Calculated properties

DFT-r2SCAN gives Sc5MgCo4 (space group P4/mmm) a magnetisation μ0M of 0.097 T and a P(EF) of 38 %.
r2SCAN shifted to the HSE06 gap predicts that SrC2-II has an index of refraction at 10° to the a-axis for a wavelength of 589 nm of 1.80, a 589 nm refractive index for polarization 27° off the c-axis of 1.93 and a RI at 589 nm (along b) of 1.96.
DFT-r2SCAN predicts that Ra2ScIrO6 (space group Fm-3m) has an unscreened Drude plasma frequency ħω_p of 1.72 eV, a lowest plasmon energy of 0.95 eV, a spectral width of the transmission window above the plasmon of 0.79 eV, a solar absorptance of an opaque sample of 78 %, a luminous transmittance of a 10 nm thick film of 68 % and an absorptive part ε2 of the interband dielectric function averaged from 800 to 2500 nm of 0.45.
DFT-r2SCAN predicts that NaHCl2 (space group R-3m) has a me* (DOS) of 0.46 m_0, an effective density of states in the conduction band at 300 K of 7.8e+18 cm⁻³, an energy offset of the second conduction band from the first of 1.53 eV, an effective mass of holes of 1.4 m_0, a density-of-states mass md* for holes of 7.1 m_0 and an effective valence band density of states (300 K) of 4.7e+20 cm⁻³.
r2SCAN+rVV10 gives NaCeBr4 (space group C2/m) an in-plane conduction-band effective mass of 17 m_0, a me* (DOS) of 18 m_0, an effective density of states in the conduction band at 300 K of 2e+21 cm⁻³, a ΔE to next CB (same spin) of 0.04 eV, a ΔE from CBM to opposite-spin CBM of 0.79 eV and a density-of-states mass md* for holes of 22 m_0.
DFT-r2SCAN gives BaAu5Sn2 (space group Immm) a Sn 5p orbital occupancy per atom of 3.1 and a band center ε_5p − EF of occupied Sn states of -3.24 eV.
DFT-r2SCAN predicts that Ce3GaS6 (space group Cmc21) has a formation energy per atom of -2.04 eV per atom.
DFT-r2SCAN predicts that Sc2ZrIr2 (space group P-3m1) has an unscreened Drude plasma frequency ħω_p of 4.36 eV, a lowest plasmon energy of 12.79 eV, a solar absorptance of an opaque sample of 50 %, a luminous transmittance of a 10 nm thick film of 19 %, a spectral width of the hyperbolic regime of 0.00 eV and an absorptive part ε2 of the interband dielectric function averaged from 800 to 2500 nm of 14.